DFT results

- Ni2Pd3Co in Amm2, #38: LDA electronic density of states near the Fermi level (within about 0.2 eV) 1.481 states/eV per atom, spin polarization P close to the Fermi level -77.94 %, largest local magnetic moment (spin contribution) 2.022 μ_B